Calculated properties

La4Al5Si3H4 (Pmm2), ion: H, by: vacancy / the learned potential PET-MAD (on structures that it relaxed and DFT didn't) / Em for H vacancy migration (ML potential): 0.40 eV / 3D percolation barrier for hydrogen vacancy hopping, computed with a machine-learning force field (MLFF): 1.47 eV